compound & case & functional & remark & result \\
\hline
OH-terminated amorphous SiO₂ (4.1 OH nm⁻²) & HfCl4 adsorbed on a full inhibitor layer of CF3COOH (bound by CF3COOH + OH* → C2O2F3* + H2O; 3.4 per nm²), less one molecule per cell,, 1.45 nm² cell & r2SCAN+rVV10 & one patch of a glass that a learned potential made; the slab has a lower form & nearest-neighbour distance from the molecule's Cl to surface H 2.45 Å; nearest-neighbour distance from the molecule's Hf to surface O 2.42 Å; shortest hafnium–oxygen distance, from the molecule to an inhibitor 2.30 Å; z(Hf, precursor) − z(top heavy atom, undisturbed layer) -2.1 Å; Q_Bader(adsorbate) -0.01 e \\
amorphous Si3N4 with 4.3 NH2 and 4.3 NH per nm² & HfCl4 adsorbed on a full inhibitor layer of butanoic acid (bound by nPrCOOH + NH2* → C4H7O2* + NH3; 4.3 per nm²), 1.16 nm² cell & r2SCAN+rVV10 & one patch of a glass that a learned potential made; the slab has a lower form & nearest-neighbour distance from the molecule's Cl to surface H 2.43 Å; nearest-neighbour distance from the molecule's Hf to surface N 2.40 Å; shortest hafnium–oxygen distance, from the molecule to an inhibitor 2.19 Å; z(Hf, precursor) − z(top heavy atom, undisturbed layer) -2.8 Å; Q_Bader(adsorbate) -0.09 e \\